Calculated properties

r²SCAN gives Hf4SiC2 (space group Cmcm) an atomic volume of 15.4 Å^3/atom.